Calculated properties

crystal & symmetry & case & functional & remark & specific surface energy [J m⁻²] \\
\hline
AgCo (112̄0) surface & P6̄m2, no. 187 & film thickness 4.1 Å & EAM (force field) & - & 1.41 \\
AlGaLi₂O₄ (010) surface & C2/m, no. 12 & film thickness 7.2 Å & DFT-LDA & doubtful: it includes the strain energy of another functional's geometry & 2.23 \\
ditantalum boride (Ta₂B) & Pbcn, no. 60 & (001) slab, film thickness 5.6 Å & PET-OMat-S (machine-learned potential) & - & 2.52 \\
Sc₂CSe (112̄0) surface & P3m1, no. 156 & film thickness 5.7 Å & DFT (PBE) & - & 0.70 \\
cadmium antimonide (CdSb) & Pbca, no. 61 & (010) slab, film thickness 8.2 Å & r2SCAN meta-GGA & doubtful: it includes the strain energy of another functional's geometry & 0.41 \\
NiSi2 & Fm-3m & (111) surface, 12.6 Å film & DFT-LDA & doubtful: it includes the strain energy of another functional's geometry & 1.28 \\
TiHfC₂ (110) surface & P4/mmm, no. 123 & film thickness 6.7 Å & PW91 & doubtful: it includes the strain energy of another functional's geometry & 1.60 \\
rhodium (Rh) & - & (311) slab, film thickness 3.4 Å & PET-OMAD-S (machine-learned potential) & - & 2.64 \\
NiCoGe₂Si₂ (112̄0) surface & R3m, no. 160 & film thickness 7.8 Å & DFT (PBE) & doubtful: it includes the strain energy of another functional's geometry & 1.06 \\
sudburyite (palladium antimonide) & - & (101̄0) slab, film thickness 7.2 Å & MACE-MPA-0 (machine-learned potential) & - & 0.56 \\
GaAgSbCl (112̄0) surface & R3m, no. 160 & film thickness 4.4 Å & DFT-LDA & - & 0.36 \\
CuAl₂ (101̄0) surface & P3̄m1, no. 164 & film thickness 14.7 Å & r2SCAN meta-GGA & doubtful: it includes the strain energy of another functional's geometry & 1.24 \\
CoPtNi & P4/nmm & (100) surface, 5.3 Å film & DFT (PBEsol) & doubtful & 2.12 \\
In₃Ag₂ (101̄0) surface & P3̄m1, no. 164 & film thickness 4.1 Å & PW91 & doubtful: it includes the strain energy of another functional's geometry & 0.71 \\
TiSiO4 & Cmmm & (100) surface, 12.6 Å film & DFT-LDA & - & 1.08 \\
yttrium niobate (YNbO₄) & P2/c, no. 13 & (001) slab, film thickness 8.0 Å & DFT-LDA & doubtful: it includes the strain energy of another functional's geometry & 1.40 \\
Pb₃GeSn₂ (010) surface & Imm2, no. 44 & film thickness 13.9 Å & PBEsol+D3(BJ) & doubtful: it includes the strain energy of another functional's geometry & 0.72 \\
wulfenite (PbMoO4) & I41/a & (001) surface, 12.0 Å film & PET-OMat-S (machine-learned potential) & - & 0.19 \\
Mo₂TiSi₆ (001) surface & C222, no. 21 & film thickness 13.0 Å & DFT (PBE) & - & 2.07 \\
NiCoSi₂ (100) surface & Pmn2₁, no. 31 & film thickness 7.9 Å & MACE-MPA-0 (machine-learned potential) & - & 2.05 \\
Zn₄ScNaN₄ (100) surface & P2/m, no. 10 & film thickness 17.3 Å & PBE+U & doubtful: it includes the strain energy of another functional's geometry & 0.71 \\
Ga₄InSb₅ (112̄0) surface & R3m, no. 160 & film thickness 8.8 Å & DFT (PBEsol) & - & 0.49 \\
Co2NiAl & I4/mmm & (100) surface, 5.3 Å film & SevenNet-0 (machine-learned potential) & - & 2.14 \\
wurtzite-derived magnesium germanium nitride (100) surface & - & film thickness 11.1 Å & PET-OMat-S (machine-learned potential) & - & 1.59 \\